crystal	system	method	remark	result
Ge(111) with every top Ge atom bearing a single H	etch step (*Ge)3Ge(NH2) + HCl(g) → (*Ge)2GeCl(NH2) + *GeH (HCl breaking the Ge-Ge back bond), 1.25 nm² cell	r2SCAN+rVV10	a proton is already shared or passed in the adsorbed state	zero-point energy contribution to the adsorption energy prior to reaction 0.16 eV
bare α-Al2O3(0001)	reaction WCl5 → WCl4* + Cl* (dissociative adsorption), 1.37 nm² cell	r2SCAN+rVV10	includes a rearrangement of the surface	zero-point vibrational energy (ZPVE) correction to the adsorption energy prior to reaction 0.04 eV
amorphous Si₂N₂O terminated with 1.7 NH₂, 3.4 OH and 3.4 NH groups per nm²	etch step (*N)(*O)2Si(NH2) + HCl(g) → (*N)(*O)SiCl(NH2) + *OH (HCl breaking the Si-O back bond), at the Si that starts bonded to O at 1.63, O at 1.64, N at 1.71 and N at 1.72 Å, whose 1.63 Å bond breaks, 1.18 nm² cell	r2SCAN+rVV10	a proton is already shared or passed in the adsorbed state; one patch of a glass that a learned potential made; one site of one small amorphous model; the surface is metastable, as it has a lower form	zero-point contribution to the adsorption energy of the reactant 0.13 eV
bare m-ZrO₂(001) surface	etch step CCl4(g) → CCl3 (near the surface, with no covalent bond to it) + Cl (on 2 Zr), where the CCl3 is held as a cation (CCl4 breaking its C-Cl bond), 1.07 nm² cell	r2SCAN+rVV10	the surface is metastable, as it has a lower form	zero-point energy contribution to the adsorption energy prior to reaction 0.01 eV; zero-point vibrational energy correction to the reaction energy, separated reactants to product 0.02 eV
bare Ti(0001) surface	reaction WCl5 → WCl4* + Cl* (dissociative adsorption), 1.19 nm² cell	r2SCAN+rVV10	may bind too weakly, as it quenches the slab's magnetism in r2SCAN+rVV10; r2SCAN+rVV10's magnetism here may be an artefact	ZPE contribution to the adsorption energy of the precursor state before reaction 0.03 eV
Si(100)-(2×1), with one Cl on each dimer atom	etch step (*Si)2(*SiCl)SnCl + Cl(g) → Sn-Cl-Si, with the radical bridging the two atoms whose bond has parted (Cl• breaking the Sn-Si back bond, from the Sn side; Sn in place of the reacting Si atom), 1.18 nm² cell	r2SCAN+rVV10	without the halogen atom's spin-orbit coupling	zero-point energy contribution to the adsorption energy prior to reaction 0.01 eV
α-cristobalite SiO₂(101) functionalized with 4.9 NH₂ groups per square nanometer	reaction N-H* + MgCp2 → N-Mg(C5H5)* + CpH (first ligand exchange), 1.63 nm² cell	r2SCAN+rVV10	a ligand has slipped in that state; the surface is metastable, as it has a lower form	zero-point vibrational energy (ZPVE) correction to the adsorption energy prior to reaction 0.05 eV
hydroxylated rutile SnO2(110), with 4.7 terminal OH and 4.7 bridging OH per nm²	reaction O-SnI3* + H2O → O-SnI2(OH)* + HI (co-reactant's ligand exchange; following O-H* + SnI4 → O-SnI3* + HI; the grafted Sn is bonded to one O and one OH of the surface), 1.29 nm² cell	r2SCAN+rVV10	sensitive to the slab's thickness	zero-point vibrational energy (ZPVE) correction to the adsorption energy prior to reaction 0.10 eV; ZPE correction to the reaction energy from separated reactants to separated products -0.08 eV